Calculated properties

| Formula | Case | Functional | Remark | Result |
|---|---|---|---|---|
| added chlorine atom in amorphous Ta<sub>50</sub>C<sub>25</sub>N<sub>25</sub> | in one cell, at the highest saddle of the easiest endless path, with nearby atoms Ta 2.44, Ta 2.48, C 2.49, Ta 2.51, Ta 2.62, N 2.70, C 2.76, N 2.77, C 2.79, Ta 2.83, Ta 3.00 Å away, without zero-point energy | PBEsol on rescaled r2SCAN geometries | not checked against measurements; for H in metallic glasses such barriers are mostly above the measured ones; a learned potential made the glass | activation energy for permeation per atom relative to Cl<sub>2</sub> gas 3.81 eV |
| an extra S atom in amorphous Ta2N | in one cell, at the highest saddle of the easiest endless path, with nearby atoms Ta 2.35, Ta 2.40, Ta 2.41, Ta 2.44, Ta 2.60, N 2.68, Ta 2.68 Å away, without zero-point energy | RPBE on rescaled r2SCAN geometries | not checked against measurements; an unconverged hop may be higher; for H in metallic glasses such barriers are mostly above the measured ones; a learned potential made the glass | activation energy for permeation per atom relative to triplet S<sub>2</sub> gas 1.06 eV |
| added fluorine atom in amorphous Ti<sub>42</sub>C<sub>17</sub>N<sub>41</sub> | one simulation box, energy maximum along the lowest-barrier percolating route, surrounded by Ti at 1.99, 2.03 and 2.50 Å, before zero-point correction | r²SCAN | not checked against measurements; a cell of the glass isn't fully settled; the settled glass's own saddles weren't calculated, which makes the barrier unsure; for H in metallic glasses such barriers are mostly above the measured ones; a learned potential made the glass | activation energy for permeation per atom relative to F<sub>2</sub> gas -1.69 eV |
| added fluorine atom in amorphous Ta<sub>50</sub>Si<sub>20</sub>N<sub>30</sub> | mean over sampled cells, zero-point vibrations neglected | PBEsol on rescaled r2SCAN geometries | not checked against measurements; for H in metallic glasses such barriers are mostly above the measured ones; a learned potential made the glass | activation energy for permeation per atom relative to F<sub>2</sub> gas -0.64 eV |